Computed values

crystal; symmetry; theory; result
Ba2MnAlTe5; Cmc21; r²SCAN+rVV10; D(EF) with spin-orbit interaction 0.24 per eV per atom
Au2Ga2Al; P63/mmc; r2SCAN; D(EF) with spin-orbit interaction 0.26 per eV per atom
In2Ga6Sn; P-3m1; r2SCAN; D(EF) with spin-orbit interaction 0.35 per eV per atom
Y3BiTe2; Immm; r²SCAN+rVV10; D(EF) with spin-orbit interaction 0.48 per eV per atom
Ba2AgSn2; C2/m; r2SCAN; D(EF) with spin-orbit interaction 0.63 per eV per atom
Nb2IrZn; Pmmm; r2SCAN; "D(EF) with spin-orbit interaction 0.56 per eV per atom; atomization energy per atom with SOC 5.51 eV per atom"
Sr2Ca5Sn3N2; Cmmm; r2SCAN; D(EF) with spin-orbit interaction 0.09 per eV per atom
Ni2IrTe4; C2/m; r2SCAN; D(EF) with spin-orbit interaction 0.52 per eV per atom
TaCuSi2; P4/nmm; r2SCAN; "D(EF) with spin-orbit interaction 0.16 per eV per atom; atomization energy per atom with SOC 5.53 eV per atom"
Ag5Au12Al2; Immm; r2SCAN; D(EF) with spin-orbit interaction 0.28 per eV per atom
BaAu2Al3; Cmcm; r2SCAN; D(EF) with spin-orbit interaction 0.22 per eV per atom
Yb2CoOsO6; P-1; r²SCAN+U; D(EF) with spin-orbit interaction 0.99 per eV per atom
SrAuIn2; P21/m; r2SCAN; D(EF) with spin-orbit interaction 0.39 per eV per atom
L1₀-ordered AgAu; -; r2SCAN; D(EF) with spin-orbit interaction 0.26 per eV per atom
Zr2Co2Sn; P4/mbm; r2SCAN; D(EF) with spin-orbit interaction 0.30 per eV per atom
Ca2Au7Sn2; C2/m; r2SCAN; D(EF) with spin-orbit interaction 0.39 per eV per atom